First-principles data

Q: What does SevenNet-l3i5 (machine-learned potential) give for a 2D sheet of AlTaSe2Te2 (uniaxial strain ε_xx = -3%, x ∥ shortest lattice vector)?
A: The energy relative to the unstrained cell is 4.068 meV/atom and the uniaxial stress, positive in tension is -1.097 N/m.

Q: What does MACE-MPA-0 (machine-learned potential) give for Mg4SeTe3 (space group P-4m2) (+0.75% (100) biaxial strain)?
A: The energy relative to the unstrained cell is 0.739 meV/atom and the mean in-plane stress, positive in tension is 0.487 GPa.

Q: What does GGA-PBEsol give for β-tridymite SiO2 (space group P63/mmc) (+2.4% [11-20] uniaxial strain, lateral dimensions fixed)?
A: The energy relative to the unstrained cell is 6.615 meV/atom and the uniaxial stress, positive in tension is 5.247 GPa.

Q: What does r²SCAN give for IrSi (space group P213) (+1% uniaxial strain along [001])?
A: The energy relative to the unstrained cell is 0.980 meV/atom and the uniaxial stress, positive in tension is 2.372 GPa.

Task: estimate the GGA-PBEsol result for Na2TaNbO6 (space group P4/mmm) (ε_biax = -4.5% in the (001) plane, all other strains zero).
Answer: energy relative to the unstrained cell 95.89 meV/atom and mean in-plane stress, positive in tension -31.11 GPa

Task: estimate the GGA-PBEsol result for GaAlB2N4 (space group P3m1) (-4.5% (0001) biaxial strain).
Answer: energy relative to the unstrained cell 67.91 meV/atom and mean in-plane stress, positive in tension -31.13 GPa

Task: estimate the AM05 result for MgZnO2 (space group R3m) (-2.25% (10-10) biaxial strain).
Answer: energy relative to the unstrained cell 6.971 meV/atom and mean in-plane stress, positive in tension -4.019 GPa

Q: What does GFN1-xTB (tight binding) give for a 2D sheet of CuI (in-plane uniaxial ε = +3%, ⊥ shortest lattice translation, other dimensions kept constant)?
A: The energy relative to the unstrained cell is 3.240 meV/atom and the uniaxial stress, positive in tension is 0.689 N/m.